Simulation summary

AgO<sub>6</sub>V<sub>2</sub> (P-1), (01-1)-oriented surface / r2SCAN+U / H adsorption energy at an anion site: -1.83 eV